{"formula": "CsSnSe3", "sg": "P-1", "case": "(100) surface, ending in Se over CsSnSe", "xc": "r2SCAN+rVV10", "calculated electronic band gap of the surface [eV]": 1.19}